First-principles data

Sc4IrNi2Zn in R-3m by r²SCAN → mean atomic volume 16.7 Å^3/atom
Sn2CdGeSeSTe2 in Pm, 2 + 2 superlattice by r2SCAN+rVV10 → density of states within about 0.4 eV of the Fermi energy 0.131 states/eV per atom